## orthorhombic Pb4S3Se [Fmm2], substitutional Sb on the Pb site (Sb_Pb) (next to 5 S and 1 Se), 1 of 16 replaced
HSE06 results
calculated largest spacing between adjacent energy levels near the Fermi level: 0.851 eV
calculated energy gap between occupied and unoccupied states: 0.000 eV